Calculated properties

orthorhombic NaGaAlAsTe₂ (space group Pmm2, orthorhombic), (100) surface plane by r2SCAN+rVV10 => surface formation energy 0.57 J/m²
TaW2Mo (space group Pmma), (100) surface by DFT-r2SCAN => surface formation energy 3.27 J/m²
Ba4SiTe2 (space group I-42d), (100) surface by DFT-r2SCAN => surface formation energy 0.46 J/m²
TiFeNi4Al2 (space group P4/mmm), (112) surface by DFT-r2SCAN => surface formation energy 1.95 J/m²
monoclinic Na₁₅Sc₇Ir₈O₃₀ (space group C2/m, monoclinic), (101̄) surface plane by DFT-r2SCAN => surface formation energy 1.41 J/m²
orthorhombic LiAlMo₂N₄ (space group Pnnm, orthorhombic), (010) surface plane by DFT-r2SCAN (remark: may be polar) => surface formation energy 3.71 J/m²
orthorhombic ordered In₀.₅Ga₀.₅As (space group Pna2₁, orthorhombic), (120) surface plane by r2SCAN+rVV10 => surface formation energy 0.66 J/m²
trigonal BeSi₂C₂ (space group P3m1, trigonal), (011̄3) surface plane by DFT-r2SCAN => surface formation energy 1.94 J/m²
orthorhombic RhPtGe₂ (space group Pmn2₁, orthorhombic), (101) surface plane by DFT-r2SCAN => surface formation energy 1.38 J/m²
monoclinic NiIrGe₂ (space group P2₁/c, monoclinic), (001) surface plane, no spin by r2SCAN+rVV10 (remark: perhaps lowered by a distortion) => surface formation energy 1.82 J/m²
tetragonal MgBe₃O₄ (space group I4̄2m, tetragonal), (110) surface plane by DFT-r2SCAN => surface formation energy 1.39 J/m²
hexagonal KTaTe₂ (space group P6₃/mmc, hexagonal), (0001) surface plane by r2SCAN+rVV10 => surface formation energy 0.56 J/m²
MgV2O6·2H2O (space group C2/m), (001) surface by r2SCAN+rVV10 => surface formation energy 0.71 J/m²
tetragonal Ba₂LuBO₂N₂ (space group P4/mmm, tetragonal), (101) surface plane by DFT-r2SCAN => surface formation energy 0.81 J/m²
PtBe (space group P213), (201) surface by DFT-r2SCAN => surface formation energy 1.89 J/m²
orthorhombic Y₂TeO₆ (space group P2₁2₁2₁, orthorhombic), (120) surface plane by DFT-r2SCAN => surface formation energy 1.22 J/m²